Calculated properties

optB86b-vdW on r²SCAN geometries run on TiN (titanium nitride) [Fm-3m, No. 225], vacancy-mediated In diffusion, on N's site, paired with a vacancy of N (remark: not checked against measurements) finished: solute-vacancy binding energy (positive if they attract) = 0.17 eV
r²SCAN-D4/SMD//B3LYP-D4 run on the aqueous cleavage of the Si-O bond of SiF3-OSiH3 (a cluster model of SiO2) by acid hydrolysis with H3O⁺, no further explicit waters, etchant at 1 mol/L, associative path (remark: this method missed its lab check; with so few waters the barrier may be far off) finished: Gibbs energy barrier at 25 °C (largest rise from the reactants or any minimum reached first) = 111.0 kJ/mol, log10 of the Eyring rate per bond in s⁻¹ (25 °C, 1 mol/L of etchant) = -6.7
r²SCAN molecular dynamics run on clean Mo(100) surface after addition of 7.6 Cl/nm², recoil ejection of Cl from the surface, kick along the outward normal to the Cl atom, which has 2 Cl-Mo bonds to the surface and is outermost, 0.79 nm² cell at 0 K, one trajectory after a recoil of 4.761 eV finished: gain in potential energy (at 10.32 fs) = 0.78 eV, gain in potential energy (at 22.79 fs) = 1.93 eV, gain in potential energy (at 37.9 fs) = 2.84 eV, gain in potential energy (at 53.11 fs) = 3.37 eV, gain in potential energy (at 74.75 fs) = 3.69 eV
r²SCAN with a full core hole run on amorphous 2:3:1 indium-gallium-zinc oxide, O atom (neighbours Ga at 1.80 Å (which has 4 O), Ga at 1.86 Å (5 O)), defect-free, quenched sample 4, 1 eV broadening, energy scale calibrated to ZnO's measured peak (remark: not checked against measurements; a learned potential made the glass) finished: peak cross-section of the O K-edge absorption (1st of 4 peaks) = 1.07 Mb, peak cross-section of the O K-edge absorption (2nd of 4 peaks) = 0.86 Mb, peak cross-section of the O K-edge absorption (3rd of 4 peaks) = 0.65 Mb, peak cross-section of the O K-edge absorption (4th of 4 peaks) = 0.38 Mb
optB86b-vdW run on bilayer of α-In2Se3-type In2S3 (fourfold side down) on α-In2Se3-type In2S3 (fourfold side up) in AcBbA AbBcA stacking, under a vertical pressure of 8 GPa, sites lettered from the bottom, anions in capitals (remark: not checked against measurements; a layer's own planes slip at some shifts, so it may keep its form only by symmetry) finished: energy (enthalpy) relative to AcBbA BcCaB stacking = 575.68 meV per unit cell, interlayer spacing between the facing atomic planes = 3.070 Å
r²SCAN+rVV10 run on surface-fluorinated monoclinic HfO2(001) bearing 7.6 bridging fluorine atoms per square nanometer, F atom (bonded to Cl; F-Cl 1.59 Å) of intact adsorbed ClF3, coverage 0.95 per nm² (remark: one of several forms of this termination; the surface is metastable, as it has a lower form; at best metastable, as a reacted form is lower) finished: height above the adsorbate-free surface's top heavy atom = 2.6 Å
BEEF-vdW on rev-vdW-DF2 geometries run on bare (10-10)-oriented GaN surface, ordered monolayer of the carboxylic acid C7H6O2 (R-COOH → RCOO* + H*, R = phenyl, H* on a surface anion), 4.06 molecules per nm², 2 per cell (remark: not checked against measurements) finished: reaction energy per molecule (from the uncoated surface and the gas, negative if favourable) = -3.12 eV
DFT-r2SCAN run on extra iridium atom in a low-density model of amorphous SiO2, charge -1, mean over cells' lowest sites (remark: this method missed its lab check; the glass is a bond-switching model) finished: distance from Ir to its nearest atom = 1.94 Å
r²SCAN+rVV10 run on Si(100)-2×1 fully terminated by H–Si–Si–H dimers, reaction Si-H* + ZrI4 → Si-ZrI3* + HI (ligand exchange on a hydrogen-ended surface), 1.18 nm² cell (remark: not checked against measurements) finished: activation barrier (from the adsorbed state) = 1.68 eV, transition-state energy (relative to the separated reactants) = 1.21 eV, reverse barrier (from the adsorbed products) = 0.04 eV, overall barrier (largest rise from any state to a later one, desorption included) = 1.71 eV
PBEsol on r²SCAN+rVV10 geometries run on suspended 6-cation-layer-thick TiO2 membrane cut parallel to the (101) plane of anatase (I41/amd), 2×1 cell, bare, doped with 1 Ca for Ti and 1 O vacancy per 39 Å² cell, dopants in the second cation layer (remark: the same calculation in r2SCAN+rVV10 missed its lab check) finished: segregation energy from the film's middle (negative if favorable) = -0.054 eV per Ca
DD-PBE0 on HSE06 geometries run on monoclinic ZrO2 [P21/c], La on Zr's site next to Si on Zr's site, charge 0, spin 1/2, about C1 symmetry, nucleus: Zr with 7 O at 2.08 to 2.27 Å, 2.27 Å from the atom with the most spin (remark: a lower, rearranged state exists; the isotropic part is numerically unsure by about 3 MHz; the isotropic part lacks core polarization) finished: isotropic ⁹¹Zr hyperfine coupling a = 10.0 MHz
r²SCAN molecular dynamics run on (100) face of MgO with no adsorbed species, one impact of a neutral 35 eV Ar atom, incident along the normal, aimed at a point 0.1 Å from the middle of the widest gap between the top atoms, on a line that passes 1.40 Å from O at the top and 1.45 Å from Mg at the top, slab at 0 K, at the moment of the greatest force on the projectile (remark: the total energy wasn't well conserved; one trajectory, not a mean) finished: kinetic energy of the projectile = 16.37 eV
DFT-r2SCAN run on orthorhombic perovskite lead zirconate [Pbam, No. 55], Co substitutional on Pb (Co_Pb), on the 4g site with 4 O neighbours at a mean 2.50 Å finished: distance from the Co atom to its nearest neighbour, O (charge +4) = 1.76 Å, displacement of the Co atom from the lattice site (charge +4) = 1.85 Å, distance from the Co atom to its nearest neighbour, O (charge +3) = 1.81 Å, displacement of the Co atom from the lattice site (charge +3) = 1.88 Å, distance from the Co atom to its nearest neighbour, O (charge +1) = 1.83 Å, displacement of the Co atom from the lattice site (charge +1) = 1.31 Å
harmonic transition-state theory on rev-vdW-DF2 run on elementary step Co(CO)2* → Co(CO)* + CO* on CoAl(110) (Al/Co termination) precovered with 6.6 CO per nm², 0.91 nm² cell (remark: this method missed its lab check on clean surfaces' barriers; the program warned about an electronic state; the layer rearranges into a higher form than its reference, and a lower one may exist) finished: log10 of the forward rate constant in s⁻¹ (200 °C) = 4.1, log10 of the forward rate constant in s⁻¹ (300 °C) = 5.8, log10 of the forward rate constant in s⁻¹ (400 °C) = 6.9
DFT-PBEsol run on Hf transport along the (11-21)/[1-100] symmetric tilt grain boundary in hexagonal close-packed Ru (remark: the same calculation in r2SCAN missed its lab check) finished: energy of the substitutional Hf above the most stable state of Hf there = 0.00 eV, energy of the pair of substitutional Hf and a vacancy on Ru sites above the most stable state of Hf there = 1.53 eV
DFT-r2SCAN run on cubic Y2O3 [Ia-3], C migration by the interstitial mechanism, path: the lowest for long-range travel along one line, charge -2 (remark: a rival form or path lies close; it may have changed its form; not checked against measurements) finished: migration barrier at -2% biaxial strain in the (001) plane in the most favourable orientation = 1.620 eV, migration barrier at +2% biaxial strain in the (001) plane in the most favourable orientation = 1.715 eV
LAK on r²SCAN geometries run on amorphous InGaO_x (In/Ga = 1/2), H atom (neighbours Ga at 1.53 Å (which has 3 O); nearest O at 2.24 and 2.69 Å) at an O vacancy holding one H (charge -1; as H on metal; the missing O was bonded to 3 Ga; nearest metals Ga at 1.6 Å, In at 2.2 Å, Ga at 2.3 Å, Ga at 2.9 Å and Ga at 3.4 Å) (remark: such values missed their lab check, which had only other elements; a learned potential made the glass; metals trap two of the electrons, and in HSE06 such forms are almost never as stable as charge +1) finished: quadrupole coupling C_Q of ²H = 0.086 MHz, field-gradient asymmetry η = 0.06
DFT-HSE06 run on Ga substituting for As near the pseudomorphic In0.5Ga0.5As/InP(001) interface, 9.6 Å into the In0.5Ga0.5As from interface 2, at a site bonded to 2 Ga + 2 In (remark: one site in one model; this method missed its lab check) finished: vertical level above valence band of In0.5Ga0.5As (charge 0 to -1) = 0.72 eV, relaxation energy after the vertical transition (charge 0 to -1) = 0.26 eV, vertical level above valence band of In0.5Ga0.5As (charge -1 to 0) = 0.24 eV, relaxation energy after the vertical transition (charge -1 to 0) = 0.22 eV, mass-weighted displacement ΔQ between the charge states (0/-1) = 5.3 amu^½ Å
RPBE//rev-vdW-DF2 run on *CH3N(CH3)CH2CHNCH2 → *CH3N(CH3)CH2CHNCH + *H on NiAl(100) (Al-terminated) finished: activation barrier from the adsorbed reactant = 0.48 eV
HSE06 on r²SCAN geometries run on SiC (silicon carbide) [F-43m, No. 216], Cu_Si substitutional defect at a 90° Shockley partial with Si core, Burgers vector 1/6⟨112⟩, line along ⟨110⟩, glide plane (111), core structure: glide set, with the double-period reconstruction, one defect per 12.3 Å of line (remark: not checked against measurements) finished: transition level above the bulk valence band (-1/-2, in the bulk) = 1.93 eV
LAK on r²SCAN geometries run on amorphous 1:4:1 indium-gallium-zinc oxide, Ga atom (bonded to 4 O; 3.32 Å from the defect) at interstitial H (charge -1; as a hydroxyl; nearest metals Zn at 2.7 Å, In at 2.7 Å, In at 3.1 Å, Zn at 3.2 Å and Ga at 3.3 Å) (remark: such values missed their lab check; a learned potential made the glass; metals trap two of the electrons, and in HSE06 such forms are almost never as stable as charge +1) finished: quadrupole coupling C_Q of ⁷¹Ga = 22.5 MHz
r²SCAN+rVV10 run on amorphous Al2SiO5, reaction Al-O + HBr → Al-Br + H-O of one molecule with one Al-O bond, at one 1.92 Å bond picked for a low transition state and for a low product, with the attacked Al bonded to 5 O, and the leaving O to 3 Al at angles of 124° and 127° to the bond (remark: not checked against measurements; a learned potential made the glass; the search is unsure in glasses with a metal) finished: energy of the molecule beside the bond before it reacts (relative to the free gas and the empty glass) = -0.62 eV
r²SCAN+rVV10 run on Ca-substituted Pbca Hf0.5Zr0.5O2 (antipolar orthorhombic), Ca/(all cations) = 6.25%, compensating O vacancy site fraction = 3.12%, clamped to the polar phase's (001) plane at +2% biaxial strain, in its own lowest orientation, one quasi-random Hf15Zr15Ca2O62 cell (remark: not checked against measurements) finished: energy relative to the polar Pca21 film = -34.2 meV per formula unit
DFT-r2SCAN run on amorphous Ga-Zn oxide (Ga:Zn = 2:1), Ga atom (bonded to 4 O; 2.37 Å from the defect) at interstitial H (charge +1; as a hydroxyl; nearest metals Ga at 2.4 Å, Zn at 2.5 Å, Ga at 2.5 Å, Ga at 2.6 Å and Zn at 3.3 Å) (remark: such values missed their lab check; a learned potential made the glass) finished: quadrupole coupling C_Q of ⁷¹Ga = 18.0 MHz, field-gradient asymmetry η = 0.79